Computed values

Crystal & Symmetry & System & Functional & Remark & Result \\
\hline
Mg2ZnTe3 & Cc & (010) surface, 20.1 Å film & rev-vdW-DF2 & - & valence band maximum below the vacuum level 5.8 eV \\
Cu11Al & P-62m & Au substituting for Cu (site 4 of 4), 1 in 33 & DFT-HSE06 & doubtful & density of electronic states g(E) within roughly 0.4 eV on either side of the Fermi level 0.190 states/eV per atom \\
Mg4MnSTe4 & I-4 & (100) surface, 19.7 Å film & DFT-r2SCAN & - & magnetic moment 0.5 μB per atom \\
KGa3 & F222 & Si substituting for Ga (5-fold site), 1 in 18 & DFT-r2SCAN & - & substitutional energy 0.8 eV \\
(101)-oriented Ni2 Rh1 Zn3 surface & P4/mmm & 8.3 Å film & DFT-PBEsol & - & surface formation energy 2.3 J/m2 \\
Rb2PdI6 & I4/m & (101) surface, 19.0 Å film & DFT (LDA) & - & valence band maximum below the vacuum level 5.6 eV \\
(100)-oriented As2 Ba1 Mn1 O8 surface & C2/m & 12.1 Å film & HISS & not the ground state & valence band maximum below the vacuum level 8.1 eV \\
(111)-oriented L12-ordered AgCu₃ surface & - & 4.3 Å film & DFT-r2SCAN & doubtful & vacuum work function 4.7 eV \\
Pd4 Pt1 Se8 & R-3m & V_Pt× defect, 52-atom cell & DFT-r2SCAN & - & average outward displacement of the defect's nearest neighbors 0.184 Å; largest host-atom relaxation distance 0.184 Å \\
Ca1 Cd1 O7 V2 & C2 & - & r2SCAN+D3(BJ) & - & enthalpy of formation -2.6 eV/atom \\
(001)-oriented O1 Sr1 Y1 surface & C2/m & 7.8 Å film & DFT-HSE06 & - & calculated bandgap energy 0.0 eV \\
As3 Ge1 Rh6 Sr1 & P-6m2 & - & DFT-r2SCAN & - & lattice constant a 7.226 Å; unit-cell parameter c 3.836 Å \\
LaIrPdGa2 & P4/nmm & - & DFT-r2SCAN & - & enthalpy of formation -0.8 eV/atom \\
Au1 Hf2 Ta1 & P4/mmm & Au_Ta× defect, 32-atom cell & r2SCAN+rVV10+SOC & - & density of electronic states g(E) within roughly 0.4 eV on either side of the Fermi level 0.852 states/eV per atom \\
(010)-oriented B2 Mo1 Ni1 surface & P2₁/m & 12.1 Å film & DFT-PBEsol & - & calculated bandgap energy 0.0 eV \\
Hg5S3Se2 & C2 & (100) surface, 18.9 Å film & HISS+SOC & - & valence band maximum below the vacuum level 6.5 eV \\
YbAsO4 & I41/amd & - & DFT-HSE06 & - & bulk modulus B 159 GPa \\
Ag3 Cu1 La4 & P4/mmm & - & DFT (LDA) & - & density of electronic states g(E) within roughly 0.2 eV on either side of the Fermi level 1.141 states/eV per atom \\
Cd4 Hg3 Te7 & R3m & Mn_Cd defect (site 3 of 4), 1 in 12 & PET-OMat-S (machine-learned potential) & - & substitutional energy 0.6 eV \\
Hf2ZrS4Te2 & P-3m1 & neutral Te vacancy, 36-atom cell, from the pure elements & r2SCAN+D3(BJ)-ATM & - & formation energy 3.1 eV \\
SrHF & P4/nmm & (101) surface, 13.3 Å film & DFT-HSE06 & - & valence band maximum below the vacuum level 5.4 eV \\
ordered Ge₀.₈Si₀.₂ & Cm & V_Ge× defect (site 5 of 8), 50-atom cell, Ge-rich & optPBE-vdW & doubtful: it includes the strain energy of another functional's geometry & formation energy 2.2 eV \\
(10-10)-oriented Nb1 Si1 Ti1 surface & P-62m & 5.9 Å film & DFT-HSE06 & - & calculated bandgap energy 0.0 eV \\
LaSbO4 & C2/c & (001) surface, 4.1 Å film & HLE16 & - & valence band maximum below the vacuum level 7.1 eV \\
AgHg2GaSe4 & I-42m & Bi substituting for Hg, 1 in 8 & DFT-PBEsol & doubtful & substitutional energy 0.9 eV \\
barium titanate & C222₁ & H_O defect (site 5 of 5), 1 in 18 & DFT-r2SCAN & - & substitutional energy 4.5 eV \\
As1 Cd1 Ge1 P1 & I2₁2₁2₁ & - & DFT-HSE06 & - & enthalpy of formation -0.2 eV/atom \\
La3 O3 Sn1 & C2/m & - & DFT-PBEsol & doubtful: the average over energy may be far from the value at the Fermi level itself, and can even change the other way & density of electronic states g(E) within roughly 0.4 eV on either side of the Fermi level 0.232 states/eV per atom \\
(001)-oriented Ag1 Ti1 Zr1 surface & P4/nmm & 9.3 Å film & DFT-HSE06 & - & vacuum work function 4.1 eV \\
B1 Cu1 Sc1 & Cmcm & - & PET-MAD-S 1.6 (machine-learned potential) & - & enthalpy of formation -0.5 eV/atom \\
(100)-oriented As2 Hf1 Mn4 surface & P4₂/mnm & 10.4 Å film & DFT-r2SCAN & - & density of electronic states g(E) within roughly 0.2 eV on either side of the Fermi level 0.803 states/eV per atom; DOS spin polarization near EF 0.31 %; largest local spin magnetic moment μ_spin 3.710 Bohr magnetons \\
YSc3Rh4Te4 & P-43m & - & DFT-PBEsol & - & atomic volume 21 Å³/atom \\